First-principles data

According to MACE-MPA-0 (machine-learned potential), orthorhombic palladium nickel silicide (Pd3NiSi8) [Pmmm] has an enthalpy of formation of -0.22 eV atom⁻¹.
According to DFT (PBEsol), rhombohedral MnNiSSe [R3m] has an enthalpy of formation of -0.32 eV atom⁻¹.
According to DFT-LDA, CsAsTe2 [P4/mbm] (remark: doubtful: it includes the strain energy of another functional's geometry) has an enthalpy of formation of -0.24 eV atom⁻¹.
At the DFT (PBEsol) level, cubic SrHF [F-43m] shows an enthalpy of formation of -2.25 eV atom⁻¹.
At the PET-OMat-S (machine-learned potential) level, tetragonal Ni2TbB2C [I4/mmm] shows an enthalpy of formation of -0.54 eV atom⁻¹.
According to DFT (PBE), tetragonal TmCr4Zn8 intermetallic [I4/mmm] has an enthalpy of formation of 0.10 eV atom⁻¹.
At the DFT-LDA level, orthorhombic GaB3N2As2 [Imm2] shows an enthalpy of formation of 0.07 eV atom⁻¹.
According to DFT-LDA, LiIn [Fd-3m] has an enthalpy of formation of -0.35 eV atom⁻¹.
At the DFT (PBEsol) level, Hf2Si2CGe3 [Amm2] shows an enthalpy of formation of 0.21 eV atom⁻¹.
At the DFT (PBE) level, tetragonal CoWGe2Si2 [P4/mmm] (remark: doubtful: it includes the strain energy of another functional's geometry) shows an enthalpy of formation of -0.01 eV atom⁻¹.
According to DFT (PBEsol), tetragonal magnesium manganese telluride (MgMn3Te4) [P-4m2] has an enthalpy of formation of -0.18 eV atom⁻¹.
According to DFT (PBE), hexagonal Ti3GeS4O [P-6m2] has an enthalpy of formation of -0.93 eV atom⁻¹.